First-principles data

DFT-PBE predicts that Ba₆GeN₂Te (P6̄m2) has a formation energy of -0.75 eV per atom.
DFT (r2SCAN) gives ZrGe₂SiSe₈ (C2/m) (remark: doubtful: it includes the strain energy of another functional's geometry) a formation energy of -0.32 eV per atom.
LAK predicts that Pb₂OSe (P4̄m2) (remark: doubtful: it includes the strain energy of another functional's geometry) has a formation energy of -0.52 eV per atom.
DFT (r2SCAN) gives K4InTaCl12 (R-3m) (remark: doubtful: it includes the strain energy of another functional's geometry) a formation energy of -1.85 eV per atom.
SevenNet-l3i5+D3(BJ) (machine-learned potential) gives GeSi₅C₆ (P3m1) a formation energy of -0.19 eV per atom.
PET-OMat-S+D3(BJ) (machine-learned potential) predicts that TiSnS₂Se₂ (P3m1) has a formation energy of -0.82 eV per atom.
vdW-DF2 predicts that Si₂GeO₆ (C222) (remark: doubtful: it includes the strain energy of another functional's geometry) has a formation energy of -2.36 eV per atom.
DFT (r2SCAN) predicts that ZrPb4Ge5 (I-4) has a formation energy of 0.26 eV per atom.
DFT-PBEsol predicts that Sn2SSe (R-3m) has a formation energy of -0.46 eV per atom.
PBE+D4 predicts that TlAlP₂ (R3m) has a formation energy of -0.16 eV per atom.
DFT-PBE gives CuZnAlP₂ (Pmmm) a formation energy of 0.10 eV per atom.
DFT-PBEsol predicts that an atomically thin sheet of InBr₃ has a formation energy of -1.01 eV per atom.
PBE+D3(BJ) gives ordered Ge₀.₅Si₀.₅C (I4̄2d) a formation energy of 0.01 eV per atom.
LAK predicts that ordered Mg₀.₅Cd₀.₅SnO₃ (R3) (remark: doubtful: it includes the strain energy of another functional's geometry) has a formation energy of -2.10 eV per atom.
rSCAN gives Sr2HfSnO6 (P4/mbm) (remark: doubtful: it includes the strain energy of another functional's geometry) a formation energy of -3.16 eV per atom.
PET-OMAD-S (machine-learned potential) gives ordered Cu₂Sb₀.₂₅As₀.₇₅ (Amm2) a formation energy of 0.02 eV per atom.
PET-OMat-S (machine-learned potential) gives GeScInSe₄ (I4̄m2) a formation energy of -0.73 eV per atom.
TPSS gives Ag₅PS₄Cl₂ (Amm2) (remark: doubtful: it includes the strain energy of another functional's geometry) a formation energy of -0.21 eV per atom.
DFT (LDA) predicts that ordered In₀.₄Ga₀.₆N (R3m) has a formation energy of -0.49 eV per atom.
PET-OMAD-S (machine-learned potential) gives K2BrI (P4/mmm) a formation energy of -1.70 eV per atom.
DFT (LDA) predicts that TiNbSe4 (R-3m) (remark: doubtful: it includes the strain energy of another functional's geometry) has a formation energy of -0.65 eV per atom.
DFT (LDA) gives AuCu₅Cl₆ (P3m1) a formation energy of -0.43 eV per atom.
PW91 gives ScNiZn₂ (Fm3̄m) a formation energy of -0.33 eV per atom.
MACE-MPA-0+D3(BJ) (machine-learned potential) gives Sn4S5Se3 (P3m1) a formation energy of -0.49 eV per atom.